DFT results

At the BLYP level, the (101̄0) hexagonal diamond Si surface (16.6 Å film, hydrogen-capped) (remark: doubtful: it includes the strain energy of another functional's geometry) shows a γ (relative to bulk and molecular H₂) of 0.025 J/m^2.
According to PBE, the (11-20) surface of SiGe (R-3m) (7.9 Å film, hydrogen-capped) (remark: doubtful: it includes the strain energy of another functional's geometry) has a γ (relative to bulk and molecular H₂) of 0.221 J/m^2.
At the r²SCAN+D4 level, the (110) surface of 3C-SiC (F-43m) (15.4 Å film, hydrogen-capped) (remark: doubtful: it includes the strain energy of another functional's geometry) shows a γ (relative to bulk and molecular H₂) of 0.117 J/m^2.
According to PET-OMat-S (machine-learned potential), the (11-20) surface of R8 Ge (R-3) (12.3 Å film, hydrogen-capped) has a γ (relative to bulk and molecular H₂) of 0.377 J/m^2.